C₅H₅BO₄ in P2₁/c, monoclinic, biaxial ε∥ = -1.2%, (001) plane by r2SCAN+D3(BJ)-ATM => electron effective mass 5.11 m0